r2SCAN+D4 run on monoclinic ZnCdGa4O8 (C2/m) finished: energy of mixing from ZnGa2O4 and CdGa2O4 in the Imma structure = 12.52 meV/atom